Simulation summary

Task: estimate the HSE06 result for Zn2SnO4 [P4122].
Answer: calculated least direct gap 3.28 eV, calculated band gap with spin-orbit coupling 3.28 eV, density 6.40 g/cm³ and energy above competing phases 8 meV/atom
Measurements on Zn2SnO4 (spinel, Fd-3m) find a density of 6.393 g/cm³ (X-ray density).

Q: What does HSEsol give for CaBe2N2 [P21/c]?
A: The calculated least direct gap is 3.13 eV, the density is 2.68 g/cm³ and the energy above competing phases is 36 meV/atom.

Task: estimate the HSE06 result for SrNdAlGeO6 [R3] (remark: 4f levels left out).
Answer: calculated least direct gap 5.58 eV and calculated band gap with spin-orbit coupling 5.54 eV

Q: What does HSE06 give for Li2VF6 [Pnma]?
A: The calculated least direct gap is 3.44 eV.

Task: estimate the HSE06 result for Hf7SnV8W4O48 [P1].
Answer: calculated least direct gap 4.74 eV

Q: What does HSE06 give for LiVMoS4 [Pmma]?
A: The calculated least direct gap is 1.55 eV.

Q: What does r2SCAN give for Ca3Mo2O7 [Cmc21]?
A: The calculated least direct gap is 0.53 eV.

Q: What does r2SCAN give for La4MgAl2O10 [I4/mmm] (no spin)?
A: The calculated least direct gap is 2.79 eV.

Task: estimate the HSE06 result for NaSrSiTe3 [C2/m].
Answer: calculated least direct gap 2.71 eV and calculated band gap with spin-orbit coupling 2.54 eV

Task: estimate the r2SCAN result for YAP (YAlO3).
Answer: calculated least direct gap 6.28 eV

Q: What does HSE06 give for La3SbO7 [Cmcm]?
A: The calculated least direct gap is 5.05 eV, the calculated band gap with spin-orbit coupling is 4.71 eV, the density is 6.56 g/cm³ and the energy above competing phases is -60 meV/atom.

Q: What does r2SCAN give for NaSr2AsF10 [Cmcm]?
A: The calculated least direct gap is 2.52 eV.

Q: What does HSE06 give for CdAlSiP3 [P21]?
A: The calculated least direct gap is 2.46 eV and the calculated band gap with spin-orbit coupling is 2.37 eV.

Task: estimate the HSE06 result for RbPrO2 [R-3m] (remark: 4f levels left out).
Answer: calculated least direct gap 4.81 eV and calculated band gap with spin-orbit coupling 4.73 eV

Task: estimate the HSE06 result for Ta2NF7 [C2/m].
Answer: calculated least direct gap 3.91 eV, calculated band gap with spin-orbit coupling 3.85 eV, density 5.59 g/cm³ and energy above competing phases 69 meV/atom

Task: estimate the HSE06 result for Ra2GeO4 [Pnma].
Answer: calculated least direct gap 5.31 eV